Simulation summary

We ran DD-r2SCAN on H_i-O_i in beta-trisilicon tetranitride (net spin 0 μB at charge +1 and 1 μB at charge 0) (remark: one charge is never the lowest (negative U); such values missed their lab check) and found that its energy of the effective phonon mode at charge +1, 1D configuration coordinate for the +1/0 transition is 106 meV, its E(q = 0, R_eq of q = +1) − E(q = 0, R_eq of q = 0) is 4.23 eV, its HR factor, q = 0, starting at the q = +1 geometry is 75 and its energy of the effective phonon mode at charge 0, 1D configuration coordinate for the +1/0 transition is 55 meV. When lone Nb atom on a one-layer-thick, defect-free h-BN membrane without a substrate (at the transition state for passing through) is calculated with r2SCAN+rVV10, the absolute out-of-plane displacement from the sheet mid-plane is 0.73 Å, the Bader charge on the Nb atom is 1.60 e, the μ_Nb (Hirshfeld) is 1.00 Bohr magnetons, the net magnetic moment (spin) is 1 Bohr magnetons, the nearest-neighbor Nb–N distance is 1.97 Å and the nearest-neighbor Nb–B distance is 2.22 Å.